Simulation summary

Calculations on Rb3TiCl6 (space group C2/c) with r2SCAN+U+rVV10 yield a number of electrons in occupied 4p states per Rb atom of 6.0, a DOS-weighted average of E − E_VBM over occupied Rb 4p states of -10.17 eV, a number of electrons in occupied 3d states per Ti atom of 2.4, a number of electrons in occupied 3p states per Cl atom of 5.6 and a DOS-weighted average of E − E_VBM over occupied Cl 3p states of -2.86 eV.
Calculations on Zr₄CBi₂N (space group P-3m1, #164) with DFT-r2SCAN yield a number of electrons in occupied 6p states per Bi atom of 3.4, a bismuth 6p band centre (filled states only, Fermi level at zero) of -3.24 eV, a number of electrons in occupied 2p states per N atom of 4.0 and a nitrogen 2p band centre (filled states only, Fermi level at zero) of -5.18 eV.
With DFT-r2SCAN, we obtain for intermetallic ZrIrPdSn (space group F-43m, #216) a number of electrons in occupied 4d states per Zr atom of 2.9, a zirconium 4d band centre (filled states only, Fermi level at zero) of -3.19 eV, a number of electrons in occupied 5d states per Ir atom of 8.1, an iridium 5d band centre (filled states only, Fermi level at zero) of -2.96 eV, a number of electrons in occupied 4d states per Pd atom of 9.3 and a palladium 4d band centre (filled states only, Fermi level at zero) of -3.62 eV.
Calculations on C₉H₁₅F₃O₃ (space group P6₃, #173) with r2SCAN+rVV10 yield a number of electrons in occupied 2p states per C atom of 2.7, a DOS-weighted average of E − E_VBM over occupied C 2p states of -5.19 eV, a number of electrons in occupied 1s states per H atom of 0.8, a DOS-weighted average of E − E_VBM over occupied H 1s states of -5.25 eV, a number of electrons in occupied 2p states per O atom of 4.5 and a DOS-weighted average of E − E_VBM over occupied O 2p states of -3.21 eV.
With r2SCAN+U, we obtain for Li₂ScTiO₄ (lithium scandium titanium oxide) (space group Imm2, #44) a number of electrons in occupied 3d states per Sc atom of 1.3, a DOS-weighted average of E − E_VBM over occupied Sc 3d states of -5.06 eV, a number of electrons in occupied 3d states per Ti atom of 2.2, a DOS-weighted average of E − E_VBM over occupied Ti 3d states of -3.48 eV, a number of electrons in occupied 2p states per O atom of 5.1 and a DOS-weighted average of E − E_VBM over occupied O 2p states of -4.62 eV.
Calculations on Cu₂ZnSiSe₂S₂ (space group C2, #5) with DFT-r2SCAN yield a number of electrons in occupied 3d states per Cu atom of 9.8, a DOS-weighted average of E − E_VBM over occupied Cu 3d states of -1.88 eV, a number of electrons in occupied 3d states per Zn atom of 10, a DOS-weighted average of E − E_VBM over occupied Zn 3d states of -7.52 eV, a number of electrons in occupied 3p states per Si atom of 2.2 and a number of electrons in occupied 4p states per Se atom of 4.8.
Calculations on RuV2Te6 (space group C2/c) with r2SCAN+rVV10 yield a number of electrons in occupied 4d states per Ru atom of 7.5, a ruthenium 4d band centre (filled states only, Fermi level at zero) of -2.47 eV, a number of electrons in occupied 3d states per V atom of 3.9, a vanadium 3d band centre (filled states only, Fermi level at zero) of -1.63 eV, a number of electrons in occupied 5s states per Te atom of 1.8 and a tellurium 5s band centre (filled states only, Fermi level at zero) of -11.46 eV.
Calculations on ZrCoGe (space group P-62m) with DFT-r2SCAN yield a number of electrons in occupied 4d states per Zr atom of 3.2, a zirconium 4d band centre (filled states only, Fermi level at zero) of -2.62 eV, a number of electrons in occupied 3d states per Co atom of 7.8, a cobalt 3d band centre (filled states only, Fermi level at zero) of -2.19 eV, a number of electrons in occupied 4s states per Ge atom of 1.3 and a germanium 4s band centre (filled states only, Fermi level at zero) of -9.56 eV.
Calculations on intermetallic In₅Bi₃ (space group Cmmm, #65) with r2SCAN+rVV10 yield a number of electrons in occupied 5s states per In atom of 1.4, an indium 5s band centre (filled states only, Fermi level at zero) of -4.45 eV, a number of electrons in occupied 5p states per In atom of 1.6, an indium 5p band centre (filled states only, Fermi level at zero) of -3.59 eV, a number of electrons in occupied 6s states per Bi atom of 1.8 and a bismuth 6s band centre (filled states only, Fermi level at zero) of -10.72 eV.
Calculations on Bi6SiTe10 (space group R-3m) with r2SCAN+rVV10 yield a number of electrons in occupied 5p states per Te atom of 4.3 and a DOS-weighted average of E − E_VBM over occupied Te 5p states of -2.41 eV.
Calculations on intermetallic YScIr (space group P-62m, #189) with DFT-r2SCAN yield a number of electrons in occupied 4d states per Y atom of 2.0, an yttrium 4d band centre (filled states only, Fermi level at zero) of -2.28 eV, a number of electrons in occupied 3d states per Sc atom of 1.8, a scandium 3d band centre (filled states only, Fermi level at zero) of -2.06 eV, a number of electrons in occupied 5d states per Ir atom of 8.2 and an iridium 5d band centre (filled states only, Fermi level at zero) of -2.76 eV.
Calculations on FeZrF₆ (iron zirconium fluoride) (space group P-1, #2) with r2SCAN+U yield a number of electrons in occupied 3d states per Fe atom of 6.1, a DOS-weighted average of E − E_VBM over occupied Fe 3d states of -3.31 eV, a number of electrons in occupied 4d states per Zr atom of 1.5, a DOS-weighted average of E − E_VBM over occupied Zr 4d states of -6.37 eV, a number of electrons in occupied 2p states per F atom of 5.6 and a DOS-weighted average of E − E_VBM over occupied F 2p states of -5.41 eV.
Calculations on Bi₂MgF₁₂ (bismuth magnesium fluoride) (space group P-1, #2) with r2SCAN+rVV10 yield a number of electrons in occupied 6s states per Bi atom of 0.9, a DOS-weighted average of E − E_VBM over occupied Bi 6s states of -7.75 eV, a number of electrons in occupied 6p states per Bi atom of 0.8, a DOS-weighted average of E − E_VBM over occupied Bi 6p states of -3.24 eV, a number of electrons in occupied 2p states per F atom of 5.6 and a DOS-weighted average of E − E_VBM over occupied F 2p states of -1.39 eV.
Calculations on Ba₂ScSbO₆ (space group Fm-3m, #225) with DFT-r2SCAN yield a number of electrons in occupied 5p states per Ba atom of 5.9, a DOS-weighted average of E − E_VBM over occupied Ba 5p states of -10.25 eV, a number of electrons in occupied 3d states per Sc atom of 1.3, a DOS-weighted average of E − E_VBM over occupied Sc 3d states of -2.50 eV, a number of electrons in occupied 5s states per Sb atom of 0.7 and a DOS-weighted average of E − E_VBM over occupied Sb 5s states of -7.52 eV.
Calculations on intermetallic LaNbPt₂Sn₂ (space group Pmn2₁, #31) with DFT-r2SCAN yield a number of electrons in occupied 5d states per Pt atom of 8.8, a DOS-weighted average of E − E_VBM over occupied Pt 5d states of -3.92 eV, a number of electrons in occupied 5s states per Sn atom of 1.4, a DOS-weighted average of E − E_VBM over occupied Sn 5s states of -7.59 eV, a number of electrons in occupied 5p states per Sn atom of 2.9 and a DOS-weighted average of E − E_VBM over occupied Sn 5p states of -2.70 eV.
With DFT-r2SCAN, we obtain for Fr₂MgF₄ (francium magnesium fluoride) (space group I4/mmm, #139) a number of electrons in occupied 2p states per F atom of 5.8 and a DOS-weighted average of E − E_VBM over occupied F 2p states of -0.96 eV.
With DFT-r2SCAN, we obtain for Y₄Ru₇Ge₆ (yttrium ruthenium germanide) (space group Im-3m, #229) a number of electrons in occupied 4d states per Y atom of 2.1, an yttrium 4d band centre (filled states only, Fermi level at zero) of -2.62 eV, a number of electrons in occupied 4d states per Ru atom of 7.4, a ruthenium 4d band centre (filled states only, Fermi level at zero) of -1.96 eV, a number of electrons in occupied 4s states per Ge atom of 1.3 and a germanium 4s band centre (filled states only, Fermi level at zero) of -8.83 eV.
Calculations on LiCoTiSe₃ (lithium cobalt titanium selenide) (space group P2₁/m, #11) with DFT-r2SCAN yield a number of electrons in occupied 3d states per Co atom of 7.6, a DOS-weighted average of E − E_VBM over occupied Co 3d states of -2.56 eV, a number of electrons in occupied 3d states per Ti atom of 2.7, a DOS-weighted average of E − E_VBM over occupied Ti 3d states of -2.74 eV, a number of electrons in occupied 4p states per Se atom of 4.8 and a DOS-weighted average of E − E_VBM over occupied Se 4p states of -3.46 eV.
Calculations on intermetallic Ir₂Ga (space group Cmc2₁, #36) with DFT-r2SCAN yield a number of electrons in occupied 5d states per Ir atom of 7.9, an iridium 5d band centre (filled states only, Fermi level at zero) of -3.44 eV, a number of electrons in occupied 4s states per Ga atom of 1.0, a gallium 4s band centre (filled states only, Fermi level at zero) of -8.14 eV, a number of electrons in occupied 4p states per Ga atom of 2.2 and a gallium 4p band centre (filled states only, Fermi level at zero) of -5.04 eV.
With DFT-r2SCAN, we obtain for LiCaGaP₂ (lithium calcium gallium phosphide) (space group C2/m, #12) a number of electrons in occupied 4s states per Ga atom of 1.0, a DOS-weighted average of E − E_VBM over occupied Ga 4s states of -7.47 eV, a number of electrons in occupied 4p states per Ga atom of 2.0, a number of electrons in occupied 3p states per P atom of 4.4 and a DOS-weighted average of E − E_VBM over occupied P 3p states of -2.24 eV.
Calculations on AcHAt2 (space group R3m) with r2SCAN+rVV10 yield a number of electrons in occupied 6d states per Ac atom of 1.9, a DOS-weighted average of E − E_VBM over occupied Ac 6d states of -1.79 eV, a number of electrons in occupied 5f states per Ac atom of 0.4, a DOS-weighted average of E − E_VBM over occupied Ac 5f states of -0.91 eV, a number of electrons in occupied 1s states per H atom of 1.1 and a DOS-weighted average of E − E_VBM over occupied H 1s states of -1.59 eV.
With DFT-r2SCAN, we obtain for intermetallic Ni₂Cu₂AuZn₂ (space group C2/m, #12) a number of electrons in occupied 3d states per Zn atom of 10 and a zinc 3d band centre (filled states only, Fermi level at zero) of -7.62 eV.
With DFT-r2SCAN, we obtain for Dy₂NiAs₂ (dysprosium nickel arsenide) (space group P6₃/mmc, #194) a number of electrons in occupied 5d states per Dy atom of 2.1, a number of electrons in occupied 3d states per Ni atom of 9.0, a nickel 3d band centre (filled states only, Fermi level at zero) of -1.67 eV, a number of electrons in occupied 4s states per As atom of 1.5, an arsenic 4s band centre (filled states only, Fermi level at zero) of -11.22 eV and a number of electrons in occupied 4p states per As atom of 3.9.
With DFT-r2SCAN, we obtain for LaYGa₂O₆ (lanthanum yttrium gallium oxide) (space group Pmc2₁, #26) a number of electrons in occupied 5d states per La atom of 1.1, a DOS-weighted average of E − E_VBM over occupied La 5d states of -2.32 eV, a number of electrons in occupied 4f states per La atom of 0.2, a DOS-weighted average of E − E_VBM over occupied La 4f states of -1.45 eV, a number of electrons in occupied 4d states per Y atom of 1.1 and a DOS-weighted average of E − E_VBM over occupied Y 4d states of -2.39 eV.